At the DFT (PBE) level, V$_{2}$S$_{5}$ (space group Cmmm, #65) (under an applied pressure of 0.5 GPa) shows a maximum local spin moment of 0.621 μB.
According to PBE+U, Sr$_{6}$Gd$_{2}$In$_{4}$O$_{15}$ (space group C2, #5) has a maximum local spin moment of 6.840 μB.
At the DFT (r2SCAN) level, CaCr$_{3}$Ni$_{4}$O$_{12}$ (space group Im-3, #204) shows a maximum local spin moment of 2.850 μB.
According to PBE+U, K$_{2}$Ti$_{7}$Cr$_{2}$O$_{19}$ (space group C2/m, #12) has a maximum local spin moment of 2.210 μB.
At the DFT (LDA) level, NaCrO$_{2}$ (space group C2/m, #12) (biaxially strained by -3% in the (001) plane) shows a maximum local spin moment of 2.799 μB.
According to DFT (r2SCAN), Pb$_{3}$Fe$_{2}$Si$_{4}$O$_{14}$ (space group P321, #150) has a maximum local spin moment of 3.980 μB.
At the DFT (r2SCAN) level, SrMnPbO$_{4}$ (space group P2$_{1}$2$_{1}$2$_{1}$, #19) shows a maximum local spin moment of 2.720 μB.
According to DFT (PBEsol), a nanosheet of TiBr$_{3}$ has a maximum local spin moment of 0.790 μB.
According to LDA (VWN), HfVS$_{4}$ (space group P2$_{1}$/m, #11) has a maximum local spin moment of 0.939 μB.
At the DFT (PBE) level, Zr$_{2}$Ni$_{3}$Ga (space group P6$_{3}$/mmc, #194) shows a maximum local spin moment of 0.000 μB.
At the PBE+U level, α-FeSO$_{4}$ (under uniaxial strain of +1.2% in the [100] direction) shows a maximum local spin moment of 3.617 μB. In the lab, unstrained FeSO4 (CrVO4 type, Cmcm) shows an ordered moment of 4.1 μB (for Fe).
At the PBE+U level, Cu$_{2}$TlSe$_{2}$O$_{10}$ (space group C2/m, #12) (biaxially strained by -1.5% in the (001) plane) shows a maximum local spin moment of 0.369 μB.
At the PBE+U level, Rb2K2Mn3O6 (space group C2/m) shows a maximum local spin moment of 3.710 μB.
According to PBE+U, Ca$_{3}$Fe$_{2}$TiO$_{8}$ (space group P2$_{1}$, #4) has a maximum local spin moment of 4.270 μB.
At the DFT (PBE) level, Y$_{8}$Fe$_{5}$B$_{12}$ (space group Imm2, #44) shows a maximum local spin moment of 2.110 μB.
According to PBEsol+U, MnCr$_{2}$O$_{4}$ (space group F-43m, #216) has a maximum local spin moment of 4.549 μB.